Calculated properties

## ordered ZnSn0.5Si0.5N2 (space group No. 82), element: Sn
harmonic phonons in HSE06 (as a correction to r²SCAN's) results
root-mean-square displacement of Sn along one axis at 0 K by HSE06: 0.0306 Å
root-mean-square displacement of Sn along one axis at 298 K by HSE06: 0.058 Å

## Ta2Ru4ZnSn (space group No. 141), element: Sn
harmonic phonons in HSE06 (as a correction to r²SCAN's) results
root-mean-square displacement of Sn along one axis at 0 K by HSE06: 0.0296 Å
root-mean-square displacement of Sn along one axis at 298 K by HSE06: 0.053 Å

## La2ZnSnO6 (space group P21/c), element: Sn
harmonic phonons in HSE06 (as a correction to r²SCAN's) results
root-mean-square displacement of Sn along one axis at 0 K by HSE06: 0.0297 Å
root-mean-square displacement of Sn along one axis at 298 K by HSE06: 0.06 Å